Task: estimate the r2SCAN meta-GGA result for ScAlIn2O6 (scandium aluminum indium oxide) (R3).
Answer: electron effective mass m* 0.34 m_e

Q: What does GGA-PBE give for PbSi4C4Sn (P3m1)?
A: The formation enthalpy is 0.29 eV/atom.